First-principles data

antipolar orthorhombic (Pbca) Hf0.5Zr0.5O2 with Ti on 3.12% of the cation sites, stress-free, one quasi-random Zr16Hf15TiO64 cell by GGA-PBEsol (remark: not checked against measurements) => energy difference from the polar Pca2_1 phase, E − E(Pca2_1) -13.0 meV per formula unit